{"formula": "dried non-crystalline SiO2 with strained, surface-exposed Si and free OH at an areal density of 1.4 nm⁻²", "case": "O atom (bonded to C, and to Si of the surface) of intact adsorbed HCOOH, adsorption density 0.69 nm⁻²", "xc": "r²SCAN+rVV10", "remark": "one small patch, and a learned potential made the glass; the surface is metastable, as it has a lower form; at best metastable, as a reacted form is lower", "bond length d(O-C) [Å]": 1.24, "O–Si(surf) bond length [Å]": 1.87, "height above the topmost non-hydrogen atom of the adsorbate-free surface [Å]": 0.2}
{"formula": "initially bare Si0.5Ge0.5(100), with buckled dimers (p(2×2)), after adsorbing 16.3 F per nm²", "case": "removal of one surface atom as SiF3(g), surface area of 1.23 nm² per cell", "xc": "rev-vdW-DF2//r²SCAN+rVV10", "remark": "not checked against measurements; a rebuilt layer, which a real surface needn't reach; an upper bound; one random arrangement of the alloy", "E_removal (easiest site found, any ligands from the surface) [eV]": 2.71}
{"formula": "L12 TaRh3", "case": "crystal structure from r2SCAN", "xc": "LAK + Boltzmann transport with a constant mean free path", "remark": "not checked against measurements", "orbital MR (B ⊥ I, Bλ = 100 T nm, three-axis average) [%]": 0.32, "orbital MR (B ⊥ I, Bλ = 1000 T nm, three-axis average) [%]": 20, "three-axis-averaged longitudinal orbital magnetoresistance at Bλ = 100 T·nm [%]": 0.063, "three-axis-averaged longitudinal orbital magnetoresistance at Bλ = 1000 T·nm [%]": 1.1}
{"formula": "gas-phase dissociative electron attachment e⁻ + ZnMe(NHMe) → ZnMe + NHMe⁻", "xc": "CCSD(T)//ωB97X-D3(BJ)", "remark": "not checked against measurements", "thermochemical reaction threshold ΔE(0 K) [eV]": 2.99}
{"formula": "NH2/H-terminated Si(100)-(2×1) (one of each per dimer, all NH2 on the same side of the dimer row)", "case": "C atom (in C9H24HfN3; bonded to 3 H and C; one of 3 alike) of the adsorbed product of the step N-H* + Hf(NEtMe)4 → N-Hf(NEtMe)3* + HNEtMe, adsorption density 0.85 nm⁻²", "xc": "HSE06 ΔSCF on r²SCAN+rVV10 geometries", "remark": "not checked against measurements; the product may have lower forms", "C 1s CLS (ref.: C bonded to 3 H and 1 C in gaseous Hf(NMeEt)4) [eV]": -0.99}
{"formula": "HCl(ads) on hex. MoSi2(10-11) (Si-term.)", "xc": "RPBE//rev-vdW-DF2", "remark": "the same calculation in rev-vdW-DF2 missed its lab check; some starts fell apart, so it may be short-lived", "surface binding energy of the adsorbate, Eb (negative if bound) [eV]": 0.02}
{"formula": "Rh", "sg": "Fm-3m", "case": "random distribution of interstitial carbon, defect-to-lattice-site ratio 5.8:100", "xc": "r²SCAN on PBEsol geometries", "g(EF), electronic density of states per atom at the Fermi level [states/(eV atom)]": 1.3}
{"formula": "isolated neutral As–Br diatomic system", "case": "sign convention: + for a positive Br end, state: lowest found", "xc": "scalar-relativistic r²SCAN", "dipole moment μ at an interatomic distance of 1.2 Å [D]": 2.14, "dipole moment μ at an interatomic distance of 1.3 Å [D]": 2.16, "dipole moment μ at an interatomic distance of 1.4 Å [D]": 2.12, "dipole moment μ at an interatomic distance of 1.5 Å [D]": 2.00, "dipole moment μ at an interatomic distance of 1.6 Å [D]": 1.80, "dipole moment μ at an interatomic distance of 1.8 Å [D]": 1.19}